DFT results

## nitrogen on the oxygen site near the interface of a-Al₂O₃ on a-In₃GaZn₂O₈, d = 0.1 Å from interface 1 into a-In₃GaZn₂O₈, first shell 1 Al / 1 Ga / 1 In
hybrid DFT (HSE06) results
remark: one site in one model; one charge is only metastable; the glass itself may hold the carrier; includes a wider rearrangement of the stack; not converged with the cell's size; its depth differs with its charge; this method missed its lab check; includes rebonding
vertical level above valence band of amorphous In3GaZn2O8 (charge +1 to +2): 0.15 eV
relaxation energy after the vertical transition (charge +1 to +2): 2.36 eV
mass-weighted displacement ΔQ between the charge states (+2/+1): 27.8 amu^½ Å

## In on Hf's site near the interface of amorphous HfO2 on amorphous In3GaZn2O8, 2.1 Å into the amorphous HfO2 from interface 1, at a site bonded to 8 O
hybrid DFT (HSE06) results
remark: one site in one model; a metastable level; this method missed its lab check
vertical level above valence band of amorphous In3GaZn2O8 (charge 0 to -1): 2.14 eV
relaxation energy after the vertical transition (charge 0 to -1): 1.44 eV
vertical level above valence band of amorphous In3GaZn2O8 (charge -1 to 0): -0.36 eV
relaxation energy after the vertical transition (charge -1 to 0): 1.06 eV
mass-weighted displacement ΔQ between the charge states (0/-1): 5.3 amu^½ Å